DFT results

[LAK] Pb2FeTaO6 [P4/mmm] (remark: not the ground state): net spin moment = 0.50 μ_B/atom
[PBE+U] Eu2Zn15Ge2 [#166]: net spin moment = 0.00 μ_B/atom
[PBEsol] CoRu3Ni2Si3 [#119]: net spin moment = 0.19 μ_B/atom
[AM05] CrNbS2O10 [#75]: net spin moment = 0.19 μ_B/atom
[PBE] FeCo [#166]: net spin moment = 2.07 μ_B/atom [experiment: FeCo (CuZn type, Pm-3m): saturation moment per atom = 2.35 μB (0 K, ordered state)]
[PBE] TiNbO4 [#119]: net spin moment = 0.10 μ_B/atom
[PBEsol] Co3Cu3Sn2 [#25], -1.2% [100] uniaxial strain: net spin moment = 0.29 μ_B/atom
[PBE] low-temperature 2H-BaMnO3, +1% strain along [0001], no Poisson relaxation: net spin moment = 0.60 μ_B/atom